Simulation summary

* tetragonal ordered Sn0.5Ge0.5Se2 (I-4, no. 82), biaxially strained by +1.5% in the (001) plane: MS2 harmonic mean of the directional hole effective masses 0.542 m0, total energy per atom referenced to zero strain 0.317 meV atom⁻¹, average in-plane stress (σxx + σyy)/2 (tensile > 0) 0.146 GPa
* MgCo2O3 (P3m1): PBE (remark: not the ground state) isotropic shear modulus μ (Hill approximation) 26.88 GPa, E_VRH 75.07 GPa, C13 87.98 GPa, C33 201.4 GPa, C44 26.17 GPa, maximum spin magnetic moment on a single atom 2.363 Bohr magnetons
* MoS2, freestanding sheet, uniaxially strained in-plane by +1.6%, normal to a shortest lattice vector, remaining dimensions unchanged: HSE06@PBE calculated minimum direct band gap 2.280 eV
* cubic ordered K1.5Li0.5O (Pn-3m, no. 224), at 4 GPa: r²SCAN volume per atom 17.6 Å³/atom
* Dy2FeC4 (Ibam): PBE formation energy -0.30 eV/atom
* hexagonal CdS (P63mc, no. 186), same cell size and shape as CdSe: PBEsol C33 64.71 GPa, C44 17.20 GPa, Poisson's ratio νH in the Hill approximation 0.247, longitudinal sound velocity vl (polycrystalline) 3.685 km/s, isotropic aggregate VS 2.136 km/s, Debye characteristic temperature from elastic data 231.8 K [observed: unstrained CdS (P63mc): longitudinal speed of sound = 4.5 km/s (single crystal, 300 K, piezoelectrically active mode), Debye temperature = 215 K (from elastic constants, low-temperature limit, T = 0); unstrained CdS (greenockite, P63mc): C44 = 15.3 GPa (single crystal, 298 K, constant electric field); unstrained CdS (hexagonal, P63mc): C33 = 91.83 GPa (single crystal, 298 K), Poisson's ratio = 0.38 (293 K, polycrystal average from single-crystal data); unstrained CdS (hexagonal, class 6mm, P63mc): transverse speed of sound = 1800 m/s, or 1.8 km/s (piezoelectrically stiffened shear mode v4D)]
* cubic Mg3Sc (Pm-3m, no. 221): r2SCAN+rVV10 DOS near EF (about ±0.2 eV) 0.814 states/eV per atom, average Fermi velocity 4.783 10⁵ m/s, isotropic shear modulus μ (Hill approximation) 14.90 GPa, E_VRH 40.34 GPa, C11 46.27 GPa, C12 45.94 GPa
* SrY2CoO5 (Immm): PBEsol length of lattice vector a 3.624 Å, lattice parameter b 5.627 Å, c-axis lattice parameter 11.29 Å, density 5.831 g cm⁻³, mean nearest-neighbour distance 2.168 Å, smallest first-neighbour distance of oxygen 1.812 Å